DFT results

Compound & Method & Remark & E$_{diss}$ at 0 K [eV] \\
\hline
gas-phase dissociation HfCp(OMe)3⁺ → HfCp(OMe)2 + OCH3⁺ (rearranged) & ωB97M-V//ωB97X-D3(BJ) & not checked against measurements & 3.95 \\
ReOCl$_{3}$⁻ + O dissociation channel of isolated ReO$_{2}$Cl$_{3}$⁻ & ωB97M-V//ωB97X-D3(BJ) & not checked against measurements; far from the other functionals & 5.43 \\
gas-phase dissociation Ti(NH2)2(NMe2)⁺ → Ti(NH2)(NMe2)⁺ + NH2 & ωB97M-V//ωB97X-D3(BJ) & not checked against measurements & 3.92 \\
gas-phase dissociation SnMe3(SiCl3)⁺ → SnMe3⁺ + SiCl3 & ωB97M-V//ωB97X-D3(BJ) & not checked against measurements & 0.74 \\
breakup of the free negative ion CBrI$_{2}$⁻ into CBrI and I⁻ fragments & ωB97M-V//ωB97X-D3(BJ) & not checked against measurements & 1.19 \\
gas-phase dissociation AlCl(SMe)⁻ → Al(SMe) + Cl⁻ & ωB97M-V//ωB97X-D3(BJ) & not checked against measurements & 1.79 \\
unimolecular decomposition of isolated AsH$_{2}$(CF$_{3}$)⁺ to H and a rearranged AsH(CF$_{3}$)⁺ ion & ωB97M-V//ωB97X-D3(BJ) & not checked against measurements & 1.82 \\
the gas-phase dissociation Zr(NH2)3(NMe2)⁺ → Zr(NH2)2(NMe2)⁺ + NH2 & ωB97M-V//ωB97X-D3(BJ) & not checked against measurements & 2.66 \\